ωB97X-D3(BJ) run on gaseous Mo(EtCp)2H⁻, singlet, anion of: bis(ethylcyclopentadienyl)hydridomolybdenum finished: shortest centre–ligand Mo–C bond distance = 2.220 Å, max. central atom-ligand distance d(Mo-C) = 2.302 Å, molybdenum–hydrogen distance (centre to ligand) = 1.718 Å, EtCp-Mo-EtCp angle = 155 degrees, EtCp-Mo-H angle = 102 degrees
PBE0-D3(BJ) run on gaseous Mo(PhEt)2, PhEt: ethylbenzene finished: shortest centre–ligand Mo–C bond length = 2.261 Å, r_max(Mo–C), central atom to ligand = 2.272 Å, IAO partial charge of the central Mo atom = 0.37 e, Bader partial charge on the Mo centre = 0.95 e